Simulation summary

Crystal  Case  Theory  Effective coordination number of Zn  Mean bond length of Zn [Å]  Effective coordination number of Mg  Mean bond length of Mg [Å]  Effective coordination number of Al  Mean bond length of Al [Å]
Zn0.67Mg0.33O (wurtzite), Al content 12.5% of cation sites, compensating cation vacancies 6.25% of cation sites  stress-free, one quasi-random Zn23Mg16Al6O48 cell  r2SCAN+rVV10  3.9  1.967  4.0  1.960  3.9  1.780